| crystal | space group | case | method | remark | result |
|---|---|---|---|---|---|
| single Ru adatom at an A-type step on Ru(0001) | - | - | DFT-PBEsol | the same calculation in r2SCAN+rVV10 missed its lab check on metal adatoms | adsorption energy of the adatom attached to the step from the lower terrace, free-atom reference (negative = bound) -7.396 eV |
| free-standing wurtzite (P6_3mc) ZnO(0001) slab with 3 cation layers | - | cell: 2×2, cell area: 36 Å², adsorbates per cell: 2 × (F⁻ on positive face + H⁺ on negative face) | r2SCAN+rVV10 | not checked against measurements | average metal–oxygen bond distance for O bonded to 3 cations at the negatively poled surface 1.90 Å; mean Bader charge on O atoms coordinated to 3 cations on the negatively poled surface -1.25 e; d_avg(OH–cation) for 3-fold coordination at the negative polar surface 2.05 Å; average Bader charge of OH coordinated to 3 cations on the negatively polarized surface -0.65 e |
| bare Co(0001) | - | surface Co atom (bonded to H and 9 Co; level with the adsorbate-free surface's top heavy atom; one of 2 alike) beside reacted B2H6 (split into B2H5 (on Co) and H (on Co)), coverage 1.19 per nm² | r2SCAN ΔSCF on r2SCAN+rVV10 geometries | its lab check passed, but had no case like this; its calibration, in a metal, may not carry over; other products may be lower; about the mean of a spin-split line | Co 2p3/2 BE (vs. EF, one-point calibration to experiment) 778.38 eV |
| the gas-phase dissociative electron attachment e⁻ + Zn(OH)(iPr-amd) → Zn(OH)⁻ + iPr-amd | - | iPr-amd: N,N'-diisopropylacetamidinato | ωB97M-V//ωB97X-D3(BJ) | not checked against measurements | thermodynamic threshold energy at 0 K 2.17 eV |
| Ti(OMe)4 adsorbed on Si(100)-(2×1), with one Cl on each dimer atom | - | coverage 0.85 per nm², reacted: TiC4H12O4Cl (with Cl from the surface, on Si) | RPBE-D3//r2SCAN+rVV10 | not checked against measurements; counts from the monomer, though the vapour can be largely dimers; other products may be lower | E_ads for reactive adsorption from the gas phase (negative if exothermic) -0.31 eV |
| amorphous SiO2 surface with OH at an areal density of 4.1 nm⁻² | - | O atom (in C8H20HfO4; bonded to C and Hf; one of 3 alike) of reacted Hf(OEt)4 (split into C6H15HfO3 (on O) and C2H5O (on Si)), coverage 0.34 × 10¹⁴ cm⁻² | HSE06 ΔSCF on r2SCAN+rVV10 geometries | its lab check passed, but had no case like this; one small patch, and a learned potential made the glass; the surface is metastable, as it has a lower form; other products may be lower | EB(O 1s) (adsorbate-free surface E_vac = 0, calibrated to one experimental line) 536.25 eV; ΔBE(O 1s) vs. the substrate peak -1.92 eV |
| gaseous As(CF3)2 | - | name: bis(trifluoromethyl)arsenic | ωB97M-V//ωB97X-D3(BJ) | - | contribution of arsenic 4p atomic orbitals to the molecular orbital holding the excess electron in the relaxed anion 89 %; contribution of carbon 2p atomic orbitals to the molecular orbital holding the excess electron in the relaxed anion 5 %; contribution of fluorine 2p atomic orbitals to the molecular orbital holding the excess electron in the relaxed anion 5 %; r.m.s. radius of the attached electron's orbital in the geometry-optimised anion 1.7 Å |
| an isolated pair of neutral Xe and Lu atoms | - | lowest electronic state found, head-on collision, by centre-of-mass energy | scalar-relativistic MP2 | not checked against measurements | minimum approach distance at an energy of 1 eV 2.660 Å; minimum approach distance at an energy of 3 eV 2.329 Å; minimum approach distance at an energy of 10 eV 1.954 Å; minimum approach distance at an energy of 30 eV 1.624 Å; minimum approach distance at an energy of 100 eV 1.283 Å; minimum approach distance at an energy of 300 eV 1.002 Å |
| amorphous In-Ga-Zn oxide (In:Ga:Zn = 2:2:1) | - | In atom (bonded to 6 O; to 5 O without the defect; 3.24 Å from the defect) at interstitial H (charge -1; as a hydroxyl; nearest metals In at 2.5 Å, In at 2.7 Å, Ga at 2.8 Å, In at 2.8 Å and In at 2.9 Å) | HSE06 on r2SCAN geometries | such values missed their lab check, which had only other elements; a learned potential made the glass; metals trap two of the electrons, and in HSE06 such forms are almost never as stable as charge +1 | C_Q(¹¹⁵In) -320 MHz |
| gas-phase reaction ZrF4(NMe3) → ZrF4 + NMe3 | - | - | a collision-limit estimate on CCSD(T)//PBE0-D3(BJ) | not checked against measurements | upper bound on log10(k∞/s⁻¹) at 200 °C 5.2; upper bound on log10(k∞/s⁻¹) at 300 °C 7.5; upper bound on log10(k∞/s⁻¹) at 400 °C 9.1 |
| surface reaction CH3CH* + O* ⟶ CH3C* + OH* on the W(110) slab | - | - | RPBE//rev-vdW-DF2 | - | ΔE‡ from the separately adsorbed reactants 1.20 eV |
| bare (110) face of RuAl | - | surface Ru atom (bonded to 6 Al and 4 Ru, and to Zn of the adsorbate; 0.1 Å above the adsorbate-free surface's top heavy atom; one of 2 alike) beside intact adsorbed ZnMe2, coverage 1.00 × 10¹⁴ cm⁻² | r2SCAN+rVV10 | at best metastable, as a reacted form is lower | distance from Ru to its nearest bonded Al neighbour 2.57 Å; longest Ru–Al bond 2.66 Å; minimum bond distance r_min(Ru–Ru) 2.89 Å; length of the longest ruthenium–ruthenium bond 3.17 Å; surface–adsorbate Ru–Zn bond length 2.50 Å |
| nitrogen substituting for oxygen in amorphous indium gallium zinc oxide (In:Ga:Zn = 1:1:4) | - | at an O position whose bonds measured 1.84 and 1.88 Å to Ga and 2.02 and 2.25 Å to Zn before the defect was created | DD-PBE0 | a learned potential made the glass; not checked against measurements, and a related check on crystals missed; a single hole may be bound too weakly; one site in one model; includes a lasting rearrangement of the glass | effective correlation energy U -0.60 eV |
| amorphous 1:3:2 indium-gallium-zinc oxide | - | O atom (neighbours Ga at 1.82 Å (which has 4 O), Zn at 1.94 Å (4 O), Zn at 1.98 Å (4 O); 2.89 Å from the defect) at an O vacancy (charge +2; the missing O was bonded to 3 Ga; nearest metals Ga at 2.3 Å, Ga at 2.6 Å, Ga at 2.8 Å, Ga at 2.8 Å and Zn at 2.9 Å) | LAK on r2SCAN geometries | such values missed their lab check; a learned potential made the glass | ¹⁷O quadrupolar coupling constant C_Q 4.47 MHz; quadrupole asymmetry parameter η 0.59 |
| gaseous SnH3(NMe2) | - | name: (dimethylamido)trihydridotin | ωB97M-V//ωB97X-D3(BJ) | - | N 2p AO contribution to the ionized MO (vertical ionization) 71 %; H 1s AO contribution to the ionized MO (vertical ionization) 22 %; root-mean-square (RMS) radius of the orbital from which the electron is removed in vertical ionization 1.6 Å |
| N5Ta3 | Cmcm, No. 63 | Cr substituting for Ta, site 8f (6 N, ⟨d⟩ = 2.09 Å), chemical potentials of the pure elements | rev-vdW-DF2 with HSE06 band edges | not checked against measurements | E_form (EF at midgap) 3.28 eV; energetically most favorable charge state, Fermi level halfway between VBM and CBM 0.00 e |